Simulation summary

According to r²SCAN, an O atom (bonded to 3 Ga; 3.06 Å from the defect) at interstitial H (charge -1; as a hydroxyl; nearest metals Ga at 2.5 Å, Zn at 2.5 Å, Zn at 2.5 Å, Zn at 2.6 Å and Ga at 2.7 Å) in amorphous oxide of Ga and Zn in the atomic ratio 2:1 (remark: not checked against measurements; a learned potential made the glass; metals trap two of the electrons; includes a lasting rearrangement of the glass; without the cell's charged background, about 0.2 eV higher per unit of positive charge; with the core hole its sign may differ) has an initial-state chemical shift of the O 1s binding energy from its mean in the defect-free film of -0.13 eV and an initial-state contribution to the O 1s binding energy shift, referenced to the same atom with no defect present of -0.14 eV.

At the DD-r²SCAN level, substitutional In on the Hf site paired with substitutional Lu on the Hf site (InHf–LuHf) in monoclinic HfO2 (total magnetization (μB): 0 for q = 0, 1 for q = -1) (remark: one charge is never the lowest (negative U); the carrier changes its orbital on the way; one vibration describes it poorly; the host also self-traps holes; such barriers missed their lab check, and real ones can be far lower) shows a classical barrier for hole capture at charge state -1 (configuration-coordinate diagram) of 0.43 eV.

According to LDA, ZrO2:Lu (Pca2₁, 6.25% cation-site substitution, 1.56% of O sites vacant for charge balance) ((111)-oriented film at 0% epitaxial strain, biaxial, one Zr30Lu2O63 special quasirandom structure, uniform switching through the Pbcm phase, oxygen ions passing through the cation planes) (remark: not checked against measurements) has an energy barrier for polarization reversal of 141.3 meV per formula unit, a reaction energy of polarization switching, E_final − E_initial, without dopant rearrangement of 1.8 meV per formula unit and a ½ΔP on switching, c-axis component of 66.4 μC cm⁻².

According to r²SCAN, an excess Li atom in non-crystalline Ni55W45 (seeded in the largest open-volume sites and relaxed, site-averaged) (remark: not checked against measurements; a learned potential made the glass) has a formation energy in the Li-rich limit (bulk Li reference) of 0.77 eV.

According to harmonic transition-state theory on rev-vdW-DF2, SiI2N(CH3)2* → SiIN(CH3)2* + I* on the Si-terminated Mo5Si3(110) surface (remark: this method missed its lab check on barriers) has a log10 of the forward rate coefficient in s⁻¹ at 200 °C of 11.7, a log10 of the forward rate coefficient in s⁻¹ at 300 °C of 11.9, a log10 of the forward rate coefficient in s⁻¹ at 400 °C of 12.0 and a log10 of the reverse rate coefficient in s⁻¹ per surface site at 300 °C, for unit coverages of the reacting species of 1.7.

At the ωB97M-V/C-PCM//B3LYP-D4 level, neutral Si–O bond hydrolysis in Si(OH)F2–OSiH3 (SiO2 cluster model) in water (associative path, 1 extra explicit water, pure water) (remark: this method missed its lab check) shows a Gibbs free energy barrier at 25 °C (largest rise from the reactants or any preceding minimum) of 79.1 kJ mol⁻¹ and a log10 of the per-bond transition state theory rate in s⁻¹ at 25 °C in pure H2O of -1.1.

According to rev-vdW-DF2, N2O(ads) → N2(ads) + O(ads) on Rh(111) at a PF3 precoverage of 3.0 nm⁻² (periodic surface cell of 1.01 square nanometres) (remark: not checked against measurements) has an energy change of the surface reaction, each species adsorbed on its own of -2.57 eV.

At the r²SCAN level, an extra Ti atom in amorphous La2O3 (charge +4, mean over cells' lowest sites) (remark: a learned potential made the glass) shows an electrons lost by Ti according to Bader charge analysis of 2.25 e and a M_tot of 0.0 Bohr magnetons.

According to GGA-PBEsol, the band of the symmetric N-H stretch of weakly hydrogen-bonded NH2 bonded to Si (6 modes per cell) at the reacting site before the step N-H* + HfBr4 → N-HfBr3* + HBr on β-Si3N4(0001) with 6.0 NH2/nm² and 6.0 NH/nm² (slab model with a cell area of 1.5 nm²) (remark: not checked against measurements; rough, from few k-points) has an infrared intensity per cell, sum of the two in-plane polarizations of 1400 km/mol.

At the r²SCAN on HSE06 geometries level, substitutional Ga on the Si site paired with substitutional S on the C site (GaSi–SC) in 4H-SiC (P6_3mc) (4H polytype, charge 0, spin 1/2, on the hexagonal site of C and the hexagonal site of Si, about C1 symmetry, nucleus: C with 4 Si at 1.87 to 1.90 Å, 4.52 Å from the atom with the most spin) (remark: may not be the lowest state of this charge; the cell is far too small for this state; sensitive to the k-mesh; rough, as it's sensitive to the k-mesh; in a test radical the isotropic part was over 25% off the all-electron value) shows an isotropic HFCC for ¹³C of 34.6 MHz and a b(¹³C) (where A∥ = a + 2b) of 0.61 MHz.

At the HSE level, substitutional Sb on the Ge site (SbGe) in triclinic Ge4Se3S (P-1) (ordered alloy, Wyckoff position 2i with 1 S and 2 Se neighbors at an average distance of 2.53 Å) (remark: this method missed its lab check) shows a trap level Et − Ev (+/-) of 1.15 eV and a trap depth Ec − Et (+/-) of 0.32 eV.

At the rev-vdW-DF2 level, SiH3Cl adsorbed on Si-terminated Mo3Si(110) precovered with 7.4 Br per nm² (periodic surface cell of 1.35 square nanometres) (remark: this method missed its lab check on clean surfaces; it binds differently on the clean surface) shows an E_ads − E_ads(clean surface), positive if weaker of 1.31 eV.

According to ωB97M-V/SMD//B3LYP-D4, the aqueous oxidation of the Si-B bond of SiH2(OH)-BH3⁻ (a cluster model of boron-doped silicon) by H2O2 with HF (one-step oxidation mechanism, with 3 additional explicit waters, etchant as a preformed complex at 1 M) (remark: this method missed its lab check; the change with temperature is unreliable; another of the molecules may react from a side branch more easily; B3LYP-D4 and ωB97M-V disagree, so the saddle may be misplaced; probably too high, as this functional overestimates saddles with a long O-O bond) has a Gibbs free energy barrier at 80 °C (largest rise from the reactants or any preceding minimum) of 143.2 kJ mol⁻¹ and a log10 k (Eyring, per bond, k in s⁻¹, 80 °C, 1 M preassociated etchant) of -8.3.

According to optB88-vdW//rev-vdW-DF2, the elementary step SiH4* → SiH3* + H* on NiSi(111) (Ni/Si termination) precovered with 1.9 ethylcyclopentadienyl (EtCp) per nm² (periodic surface cell of 1.54 square nanometres) (remark: the same calculation in rev-vdW-DF2 missed its lab check on clean surfaces' barriers; an adsorbed state may be short-lived; the saddle has no imaginary mode on a rigid slab) has a barrier height from the adsorbed reactant to the transition state of 0.30 eV.

According to r²SCAN, an O atom (bonded to 2 Ga and 1 Zn; to 2 Ga without the defect; 3.07 Å from the defect) at an O vacancy (charge +2; the missing O was bonded to 1 In and 2 Zn; nearest metals Zn at 2.0 Å, Zn at 2.4 Å, In at 2.7 Å, Ga at 3.1 Å and Ga at 3.5 Å) in amorphous oxide with a metal composition of In:Ga:Zn = 1:1:2 (remark: not checked against measurements; a learned potential made the glass; without the cell's charged background, about 0.2 eV higher per unit of positive charge; with the core hole its sign may differ) has an initial-state chemical shift of the O 1s binding energy from its mean in the defect-free film of 0.12 eV and an initial-state contribution to the O 1s binding energy shift, referenced to the same atom with no defect present of 0.56 eV.

According to rev-vdW-DF2, Ni(tmeda) adsorbed on Si-terminated NiSi2(111) precovered with 15.6 Ni per nm² (1.15 nm² cell, tmeda: tetramethylethylenediamine) has a shortest Ni(adsorbate)–Ni(surface) bond length of 2.30 Å, a smallest bond length between Ni of the adsorbate and Si of the surface of 2.62 Å, a smallest bond length between N of the adsorbate and Ni of the surface of 2.22 Å, a max. C-N bond length (adsorbate) of 1.49 Å, a C–C bond length in the adsorbate of 1.53 Å and a length of the Ni–N bond in the adsorbed state of 1.98 Å.